When Cl₁₂Mn₅Sn (C2/m) is calculated with r2SCAN+U+rVV10, the magnetic Curie temperature is 15 K, the MFA critical temperature T_c is 25 K, the Θ_CW is 20 K and the bandwidth of the spin-wave dispersion is 3.9 meV.
When CuMnTe₂ (P4̄m2) is calculated with r2SCAN+rVV10, the interband part of Im ε(ω) at a photon energy of 3 eV is 4.9 and the interband part of Im ε(ω) at a photon energy of 5 eV is 10.
We ran r²SCAN on Au₅CuGa₂ (Pbam) and found that its D(E_F) with spin-orbit interaction is 0.26 per eV per atom.
When AgAu₃La₃ (Imm2) is calculated with r²SCAN, the interband part of Im ε(ω) at a photon energy of 3 eV is 6.1 and the interband part of Im ε(ω) at a photon energy of 5 eV is 6.3.
When GaPd₄Sc₅ (P4/mmm) is calculated with r²SCAN, the width of the energy range where the principal components of Re ε differ in sign is 0.00 eV and the average interband ε₂ between 800 and 2500 nm is 28.
We ran r²SCAN on La₆SiZn₅ (Cmmm) and found that its enthalpy of formation is -0.39 eV atom⁻¹.
When AgMo2O2(PO4)(P2O7) (P21/c) is calculated with r2SCAN+U, the m*_DOS (electrons) is 6.5 m₀, the N_C (300 K) is 4.2e+20 cm^-3, the splitting between the lowest CB and the next like-spin CB is 0.00 eV, the energy separation to the opposite-spin conduction band minimum is 0.10 eV, the effective mass (holes) is 3.7 m₀ and the effective hole mass for density of states calculations is 3.6 m₀.
When Ba2Ag3InSn4 (P-4m2) is calculated with r²SCAN, the D(E_F) with spin-orbit interaction is 0.42 per eV per atom.
We ran r²SCAN on MgPt₂Zr₂ (P4/mbm) and found that its R(450 nm) is 49 %, its R(550 nm) is 54 %, its R(633 nm) is 56 % and its R(650 nm) is 55 %.
We ran r2SCAN+U on Ge₄Mn₂O₁₂Zr (P4/nbm) and found that its largest on-site spin moment (sphere-integrated) is 4.22 μ_B, its average spin splitting within 1 eV below the valence band maximum is 0.008 eV, its mean spin-splitting energy over the first 1 eV of the unoccupied bands is 0.017 eV and its energy of the lowest competing magnetic order relative to the lowest altermagnetic order is 0.5 meV per magnetic atom.
When Ca6As2PBr3 (C2/m) is calculated with r2SCAN+SOC, the r2SCAN gap with SOC is 1.71 eV.
We ran r²SCAN on Ni₄SnU (F4̄3m) and found that its largest on-site spin moment (sphere-integrated) is 1.72 μ_B.
We ran r²SCAN on Ba4Zn3Ge5 (P-6m2) and found that its ⟨q_Bader⟩(Ba) is 1.26 e, its ⟨q_Bader⟩(Zn) is -0.10 e and its ⟨q_Bader⟩(Ge) is -0.95 e.
When PtSSe (P3m1) is calculated with r2SCAN+rVV10, the B/G is 1.46, the v_l is 3.31 km/s, the shear wave velocity is 1.98 km/s, the average sound speed v_avg is 2.19 km/s, the θ_D is 241 K and the lower limit of lattice thermal conductivity is 0.55 W/(m·K).
We ran r²SCAN on BrCu₆GaO₈ (Fm3̄m) and found that its m_e* is 1.60 m₀.
When CaGa₂Si₂Sr (P6₃/mmc) is calculated with r²SCAN, the rigidity modulus is 43.9 GPa, the Young's modulus E is 105 GPa, the negative ratio of transverse to axial strain is 0.19, the density ρ is 3.95 g/cm3, the bulk modulus is 52.9 GPa and the universal anisotropy is 0.43.
We ran r2SCAN+U on F₃FeLi (P2₁/m) and found that its volume per atom is 11.2 Å³/atom.
In the lab, MgP2O6 (amorphous) shows a refractive index of 1.4974 (at 546.06 nm, melt-quenched glass). When magnesium metaphosphate (MgP₂O₆) (C2/c) is calculated with r2SCAN shifted to the HSE06 gap, the refractive index at 589 nm nearly normal to the bc plane is 1.57, the index of refraction along b at a wavelength of 589 nm is 1.58 and the refractive index (589 nm, 8° from c) is 1.59.
When Cl₆VZr (P3̄1c) is calculated with HSE, the theoretical energy gap is 2.69 eV.
When C₄H₄O₃N₂ (P1̄) is calculated with r2SCAN+rVV10 shifted to the HSE06 gap, the long-wavelength index of refraction is 1.81, the ε_∞ is 3.29, the index of refraction n for 589 nm light is 1.88, the optical anisotropy Δn in the long-wavelength limit is 0.616, the birefringence at a wavelength of 589 nm is 0.717 and the Abbe value is 15.
When Ag₃Br₂Cl₆Mo (C2/m) is calculated with HSE, the theoretical energy gap is 0.06 eV.
When LaCuGeF (P4/nmm) is calculated with r²SCAN, the real part of the relative permittivity at 633 nm is 14 and the absorptive part ε_2 of the complex permittivity for 633 nm light is 8.5.
We ran r²SCAN on Li2MnSiSe4 (Pmn21) and found that its volume per atom is 23.4 Å³/atom.
When IrNi₇ (Fm3̄m) is calculated with r²SCAN, the R(450 nm) is 72 %, the R(550 nm) is 70 %, the R(633 nm) is 68 % and the R(650 nm) is 68 %.